Simulation summary

crystal  symmetry  system  method  remark  result
an extra O atom in amorphous W2C  -  mean over cells, without zero-point energy  r²SCAN  not checked against measurements; an unconverged hop may be higher; a most stable site has a host atom moved to another place, and a lower one may have been missed; for H in metallic glasses such barriers are mostly above the measured ones; a learned potential made the glass  Ea,diff 2.78 eV
gas-phase ligand exchange between VCl₄ and Zn(C₂H₅)₂ to form V(C₂H₅)Cl₃ and Zn(C₂H₅)Cl  -  -  r2SCAN-D4 on a saddle from the learned potential OrbMol-v2  not checked against measurements; DFT didn't confirm this saddle  saddle-point electronic energy relative to the reactant asymptote on the doublet potential energy surface -13.0 kJ/mol
amorphous indium zinc oxide with an atomic In:Zn ratio of 2:1  -  O atom (neighbours Zn at 1.93 Å (which has 4 O), Zn at 2.07 Å (3 O), In at 2.16 Å (6 O), In at 2.41 Å (6 O); 3.54 Å from the defect) at an O vacancy (charge 0; the missing O was bonded to 1 In and 2 Zn; nearest metals Zn at 1.7 Å, In at 1.8 Å, Zn at 2.4 Å, In at 3.5 Å and In at 3.5 Å)  r²SCAN  such values missed their lab check; a learned potential made the glass; includes a lasting rearrangement of the glass  oxygen-17 quadrupolar coupling C_Q -1.53 MHz; ηQ 0.07
monoclinic ZrO2  P21/c  N on O's site, on the O site with 4 Zr neighbours at a mean 2.21 Å, net spin 1 μB at charge 0 and 0 μB at charge -1, in a metastable form at charge 0  r²SCAN  one charge is never the lowest (negative U); such energies were too low in their lab check  vertical emission energy for radiative capture of an electron by the defect in charge state 0 2.30 eV
the reaction cyclo[CH(SiH2)CHCHCHCH]* → cyclo[CH(SiH)CHCHCHCH]* + H* on Si-terminated HfSi(210) (axes b < c < a)  -  -  harmonic transition-state theory on r2SCAN+rVV10//rev-vdW-DF2  the same calculation in rev-vdW-DF2 missed its lab check on barriers  200 °C forward rate constant, log10(k/s⁻¹) 10.3; 300 °C forward rate constant, log10(k/s⁻¹) 11.0; 400 °C forward rate constant, log10(k/s⁻¹) 11.4; common logarithm of the rate constant of the back reaction in s⁻¹ per site, at 300 °C and unit coverages 9.6
reaction Sc(cyclo[C(CH2)CHCHCHCH])* → Sc* + cyclo[C(CH2)CHCHCHCH]* on Sc/Si-terminated ScSi(010) (axes c < a < b)  -  -  RPBE//rev-vdW-DF2  this method puts whole depositions too far uphill  energy change of the surface reaction, each species adsorbed on its own 1.17 eV
Sn adatom on Os(0001)  -  -  transition-state theory on r2SCAN+rVV10  this method missed its lab check on barriers; only a scale, as the barrier is under 3 kT  rate constant k_hop(400 °C) per path, easiest direction 1.3e+11 s⁻¹
solid Fe(C8H7)(C5H5) (C8H7 has SMILES CC#Cc1ccc[cH-]1)  -  molecular crystal, space group P-1, 4 formula units per primitive cell  PBE0-D4//rev-vdW-DF2  the same calculation in rev-vdW-DF2 missed its lab check on differences between like compounds  static sublimation energy without vibrational contributions 91.5 kJ/mol; enthalpy change on sublimation at 298 K 85.6 kJ/mol; D4 vdW part of the vibrationless sublimation energy 94.9 kJ/mol